{"formula": "OH-terminated a-InGaZnO4, reconstructed, with 6.9 Br/nm² substituted for OH", "case": "recoil ejection of ZnBr from the surface, kick along the outward normal to the group ZnBr as a whole with ligands that it shared with its neighbours, which has 2 Zn-O, 1 Zn-Br, 1 Br-In and 1 Br-Zn bonds to the surface and whose Zn lies 1.66 Å below the highest atom, 1.16 nm² cell at 0 K, one trajectory after a recoil of 4.775 eV, the departing fragment being the kicked atoms with any ligands that hung on them, less any that have broken away", "xc": "r2SCAN molecular dynamics", "remark": "may be off, as the trajectory didn't conserve energy well; a learned potential made the glass", "largest surface-ward force on the departing fragment [eV/Å]": 2.47, "Δz of the departing fragment at the maximum restoring force [Å]": 0.63}
{"formula": "α-cristobalite SiO2(101) (4.9 single Si–OH per nm²) modified with HCl at 3.7 nm⁻²", "case": "recoil ejection of H from the surface, kick along the outward normal to the H atom and not to its ligands, which has 1 H-Cl bond to the surface or its ligands and lies 0.40 Å below the highest atom, 1.63 nm² cell at 0 K, one trajectory after a recoil of 6.118 eV, the departing fragment being the kicked atoms with any ligands that hung on them, less any that have broken away", "xc": "r2SCAN molecular dynamics", "largest surface-ward force on the departing fragment [eV/Å]": 0.30, "Δz of the departing fragment at the maximum restoring force [Å]": 0.22}
{"formula": "fluorinated Al2O3(0001) (α phase) with bridging F at 15.3 per nm²", "case": "recoil ejection of Al from the surface, kick along the outward normal to the Al atom, which has 6 Al-O bonds to the surface and lies 2.89 Å below the highest atom, 1.37 nm² cell at 0 K, one trajectory after a recoil of 16.96 eV, the departing fragment being the kicked atoms with any ligands that hung on them, less any that have broken away", "xc": "r2SCAN molecular dynamics", "largest surface-ward force on the departing fragment [eV/Å]": 7.33, "Δz of the departing fragment at the maximum restoring force [Å]": 2.59}